Simulation summary

formula & symmetry & case & method & typical Co–Co nearest-neighbor distance [Å] & typical separation of Co from its nearest Si neighbour [Å] & typical Si–Si nearest-neighbor distance [Å] \\
\hline
cobalt monosilicide & P2$_{1}$3, cubic & atomic site-swapping disorder, long-range order parameter 0.90, where 1 is ordered and 0 random, begun with parallel moments & PBEsol & 2.62 & 2.28 & 2.60 \\